rev-vdW-DF2 run on CHCHCHC adsorbed on N-precovered Rh(111) with 4.0 N atoms per nm², 1.01 nm² cell (remark: the layer rearranges into a higher form than its reference, and a lower one may exist) finished: minimum adsorbate–surface C–Rh distance = 1.93 angstrom, longest intra-adsorbate C-C bond length = 1.45 angstrom, length of the longest C-H bond within the adsorbed species = 1.12 angstrom